When oxygen interstitial in a-In₂O₃ (site hosting a peroxide (O–O) dimer at q = 0, O neighbours In at 2.21, 2.42 Å and O neighbours In at 2.25, 2.32, 2.56 Å, n-type limit with EF at the CBM, O chemical potential from ½O₂) is calculated with DD-PBE0 (remark: a learned potential made the glass; not checked against measurements, and a related check on crystals missed; a single hole may be bound too weakly; one site in one model), the E^f (q = -1) is -0.03 eV. When a loss peak (mostly the C-C stretch of CH bonded to two C and Ru) in the infrared difference spectrum (after less before, reacting groups only, field normal to the surface, 20 cm-1 line width) of the step O-H* + O-Ru(EtCp)* → (O)2Ru* + EtCpH (earlier: Ru(EtCp)(dmpd) binds at O-H and loses dmpd as Hdmpd; dmpd = 2,4-dimethylpentadienyl) on amorphous SiO₂ with 4.1 OH/nm² (lateral cell size 1.5 nm²) is calculated with r²SCAN+rVV10 (remark: such values missed their lab check in r2SCAN+rVV10; one small patch, and a learned potential made the glass; the product may have lower forms), the ν̃_harm is 1400 cm^-1. When the reaction Zn(CH3)2(g) → ZnCH3* + CH3* (dissociative adsorption; ZnCH3 goes to the As atom and CH3 to the In atom) at two bonded surface atoms (bare In and bare As) on adsorbate-free InAs(110) (1.57 nm² slab cell) is calculated with r²SCAN+rVV10, the transition-state interatomic distance of the Zn–As bond made in the reaction is 2.34 Å, the transition-state interatomic distance of the C–In bond made in the reaction is 2.21 Å, the transition-state interatomic distance of the Zn–C bond broken in the reaction is 2.91 Å and the lower bound on ν‡ (imaginary mode, absolute value) is 27 cm^-1. We ran ωB97X-V on the product complex for the gas-phase ligand-exchange reaction MoO(CH₃)₂Cl₂ + Al(CH₃)₃ → MoO(CH₃)₃Cl + Al(CH₃)₂Cl (2S+1 = 1) and found that its Al-Cl bond distance (bond that forms during the reaction) is 2.23 Å and its Mayer bond order of the Al–Cl bond formed in the reaction is 0.75. When Al on Hf's site next to Si on Hf's site in HfZrO4 in Pc (polar orthorhombic phase, Hf and Zr in alternate (001) planes, charge -1, atom: Si with 4 O at 1.64 to 1.69 Å, part of the defect) is calculated with PBEsol ΔSCF on r²SCAN geometries (remark: such values missed their lab check; the frozen core may make Si's shifts 10 to 20% too large), the Si 2p core-level shift with respect to Si_Hf in the 0 charge state is -0.42 eV. When Ir on the Ti site in rutile titania in P4₂/mnm (total spin moment of 0 μB in the -1 charge state and 1 μB in the -2 charge state) is calculated with DD-r²SCAN (remark: depends on the cell's size; the host also self-traps holes; such barriers missed their lab check, and real ones can be far lower), the height of the crossing point above the initial-state minimum in the configuration coordinate diagram, hole capture at q = -2 is 1.91 eV. When an In atom (bonded to 5 O; 3.72 Å from the defect) at an O vacancy with one H 2.6 Å away (charge -1; as H on metal; the missing O was bonded to 2 In and 1 Zn; the metals nearest to the vacant site are In at 1.5 Å, In at 1.9 Å, Zn at 3.3 Å, Zn at 3.4 Å and Zn at 3.5 Å) in reduced-density amorphous InGaZnO₄ (ρ = 5.53 g cm⁻³) is calculated with r²SCAN (remark: not checked against measurements; a learned potential made the glass; the structure isn't a minimum in HSE06; metals trap two of the electrons, and in HSE06 such forms are almost never as stable as charge +1; without the cell's charged background, about 0.2 eV higher per unit of positive charge; with the core hole its sign may differ), the initial-state indium 1s core-electron binding energy minus its mean value in the film without defects is -0.29 eV and the initial-state indium 1s core-electron binding energy minus that of the same atom without the defect is -0.05 eV. When O on the As site next to H in an interstitial position in GaAs (gallium(III) arsenide) (charge +1, spin 1/2, about Cs symmetry, nucleus: H with 1 O at 0.99 Å, part of the defect, 2.26 Å from the atom with the most spin) is calculated with HSE06 (remark: this charge is never the stable one), the isotropic hyperfine constant a of the ¹H nucleus is -14.7 MHz, the axial component b of the ¹H hyperfine tensor (with A∥ = a + 2b) is 20.1 MHz, the local spin population from Voronoi analysis is 0.230 electrons, the s-projected spin magnetization within the atom's PAW sphere is -0.002 electrons and the p-orbital spin population in the atom's PAW sphere is 0.013 electrons. When HfO₂ (polar orthorhombic, No. 29) doped with Sc and W on 6.25% and 3.12% of the cation sites respectively (stress-free, one Hf₂₉Sc₂WO₆₄ SQS, homogeneous ferroelectric reversal, oxygen shifting across the cation planes via the Pbcm phase) is calculated with HSE06 on r²SCAN+rVV10 geometries, the calculated band-gap energy (at the transition state) is 3.86 eV. When an O atom (bonded to 2 In and 2 Zn; 3.70 Å from the defect) at interstitial H (charge +1; as a hydroxyl; nearest metals In at 2.6 Å, In at 2.6 Å, In at 2.7 Å, In at 2.7 Å and In at 2.8 Å) in amorphous indium gallium zinc oxide with an atomic ratio of In:Ga:Zn = 5:1:3 is calculated with r²SCAN (remark: such values missed their lab check; a learned potential made the glass), the ¹⁷O QCC (C_Q) is 3.02 MHz and the quadrupole asymmetry parameter η is 0.56. When a C atom (bonded to 3 H and C) of intact adsorbed EtSH on surface-hydroxylated m-HfO₂(001) (7.6 OH_br/nm²) (adsorbate coverage of 0.95 per nm²) is calculated with r²SCAN ΔSCF on r²SCAN+rVV10 geometries (remark: its lab check passed, but had no case like this), the BE(C 1s) relative to E_vac of the surface prior to adsorption (single-line experimental calibration) is 290.43 eV. When the gas-phase ligand exchange TaCl5 + Ga(CH3)3 → Ta(CH3)Cl4 + Ga(CH3)2Cl is calculated with transition-state theory with Eckart tunneling on PBE0-D3(BJ)//ωB97X-D3(BJ) (remark: not checked against measurements; overstated, as the saddle lies below the reactants), the log10(k∞/cm³ molecule⁻¹ s⁻¹) at 100 °C is -12.4, the log10(k∞/cm³ molecule⁻¹ s⁻¹) at 200 °C is -12.8, the log10(k∞/cm³ molecule⁻¹ s⁻¹) at 300 °C is -13.1 and the log10(k∞/cm³ molecule⁻¹ s⁻¹) at 400 °C is -13.3.